Computed values

| crystal | space group | case | functional | remark | ω_max(Γ) [cm⁻¹] |
|---|---|---|---|---|---|
| tetragonal Mg2Cd3Se5 | I-4m2 | +1% biaxial strain in the (001) plane | GGA-PBEsol | without LO-TO splitting | 303 |
| Hf2SnSe6 | P-3m1 | - | HSE06+D3 | without LO-TO splitting | 272 |
| cubic NaBaScWO6 | F-43m | - | GGA-PBEsol | without LO-TO splitting | 871 |
| chalcopyrite-type ZnSnP2 | - | +1.6% uniaxial strain along [001] | PET-OMat-S (machine-learned potential) | without LO-TO splitting | 339 |
| LaCuSn | F-43m | - | DFT-LDA | without LO-TO splitting | 157 |
| cubic SiF4 | I-43m | at 6 GPa | DFT-LDA | without LO-TO splitting | 949 |
| gamma-TiAl | P4/mmm | - | GGA-PBEsol | without LO-TO splitting | 323 |
| Sc2CF2 MXene | - | on the lattice of In2CF2 | r²SCAN | without LO-TO splitting | 540 |
| Be3CdTe4 | P-43m | on the lattice of Be3ZnTe4 | GFN1-xTB (tight binding) | without LO-TO splitting | 652 |
| monoclinic Li2LaLuTe4 | P2/m | - | PET-MAD-S 1.6 (machine-learned potential) | without LO-TO splitting | 214 |
| cubic TiPdNiGa | F-43m | - | DFT-LDA | without LO-TO splitting | 232 |
| monoclinic Na2SnZrTe4 | P2/m | - | DFT-LDA | without LO-TO splitting | 195 |